Computed values

transition-state theory on PBEsol with r2SCAN+rVV10's prefactor predicts that a single W adatom on Mo(110) with Zn in a quarter of its top layer (remark: not checked against measurements; the added element's arrangement is assumed; the prefactor is assumed, and may be tenfold off) has an adatom-surface atom exchange rate per path at 25 °C of 7.2e-07 s⁻¹, an adatom-surface atom exchange rate per path at 100 °C of 0.0037 s⁻¹, an adatom-surface atom exchange rate per path at 250 °C of 61 s⁻¹ and an adatom-surface atom exchange rate per path at 400 °C of 14000 s⁻¹. transition-state theory on r2SCAN+rVV10 predicts that an adsorbed W monomer on compressively strained Cu(110) (1.5%, biaxial) (remark: not checked against measurements; the adatom is metastable, as it's lower once it enters or rearranges the surface; the adatom is partly embedded, or the surface buckles under it; the prefactor is assumed, and may be tenfold off; only a scale, as the barrier is under 3 kT) has an adatom-surface atom exchange rate per path at 25 °C of 4.7e+12 s⁻¹, an adatom-surface atom exchange rate per path at 100 °C of 4.9e+12 s⁻¹, an adatom-surface atom exchange rate per path at 250 °C of 5.2e+12 s⁻¹ and an adatom-surface atom exchange rate per path at 400 °C of 5.4e+12 s⁻¹.